Simulation summary

TlCe₂CuS₄ (Cmcm, orthorhombic) by hybrid DFT (HSE06) → calculated band gap Eg 1.9 eV
Ca₄SiBi (C2/c, monoclinic) by hybrid DFT (HSE06) → calculated band gap Eg 0.0 eV
HfPd₁₂In₃ (P4/mmm, tetragonal) by DFT (r2SCAN) → calculated band gap Eg 0.0 eV
CsCuAlF₆ (Pnma, orthorhombic) by hybrid DFT (HSE06) → calculated band gap Eg 4.6 eV